Within DFT (PBEsol), tetragonal Cs₂AgBiI₅Br (I4mm) (remark: doubtful: the cell and its end members may not have kept one structure) is found to have an energy relative to the composition-weighted average of Cs₂AgBiBr₆ and Cs₂AgBiI₆ in their Fm3̄m forms of 3.869 meV atom⁻¹.